1. gaseous TeMe(vinyl), name: methyl(vinyl)tellurium: ωB97M-V//ωB97X-D3(BJ) Te 5p share of the orbital emptied by vertical ionization 82 %, C 2p share of the orbital emptied by vertical ionization 15 %, root-mean-square radius of the orbital emptied by vertical ionization 1.9 Å
2. gaseous TeBr(NH2), name: amidobromotellurium: ωB97M-V//ωB97X-D3(BJ) Te 5p share of the orbital emptied by vertical ionization 81 %, Br 4p share of the orbital emptied by vertical ionization 17 %, root-mean-square radius of the orbital emptied by vertical ionization 1.8 Å
3. gaseous TeH(OEt), name: ethoxohydridotellurium: ωB97M-V//ωB97X-D3(BJ) Te 5p share of the orbital emptied by vertical ionization 92 %, O 2p share of the orbital emptied by vertical ionization 5 %, root-mean-square radius of the orbital emptied by vertical ionization 1.6 Å
4. gaseous Te2, name: ditellurium: ωB97M-V//ωB97X-D3(BJ) (remark: spin-contaminated) Te 5p share of the orbital emptied by vertical ionization 100 %, root-mean-square radius of the orbital emptied by vertical ionization 1.9 Å
5. gaseous TeCl(SMe), name: chloro(methanethiolato)tellurium: ωB97M-V//ωB97X-D3(BJ) Te 5p share of the orbital emptied by vertical ionization 80 %, Cl 3p share of the orbital emptied by vertical ionization 12 %, root-mean-square radius of the orbital emptied by vertical ionization 1.8 Å
6. gaseous TeO(OH), name: hydroxooxotellurium: ωB97M-V//ωB97X-D3(BJ) Te 5p share of the orbital emptied by vertical ionization 61 %, O 2p share of the orbital emptied by vertical ionization 37 %, root-mean-square radius of the orbital emptied by vertical ionization 1.7 Å
7. gaseous TeHPh, name: hydrido(phenyl)tellurium: ωB97M-V//ωB97X-D3(BJ) Te 5p share of the orbital emptied by vertical ionization 98 %, root-mean-square radius of the orbital emptied by vertical ionization 1.6 Å
8. gaseous Te(tBu)2, name: bis(tert-butyl)tellurium: ωB97M-V//ωB97X-D3(BJ) Te 5p share of the orbital emptied by vertical ionization 95 %, root-mean-square radius of the orbital emptied by vertical ionization 1.7 Å
9. gaseous Te(NH2)(NEtMe), name: amido(ethylmethylamido)tellurium: ωB97M-V//ωB97X-D3(BJ) Te 5p share of the orbital emptied by vertical ionization 94 %, root-mean-square radius of the orbital emptied by vertical ionization 1.7 Å
10. gaseous Te(iPr), name: isopropyltellurium: ωB97M-V//ωB97X-D3(BJ) (remark: a structure keeps a stray imaginary mode) Te 5p share of the orbital emptied by vertical ionization 97 %, root-mean-square radius of the orbital emptied by vertical ionization 1.6 Å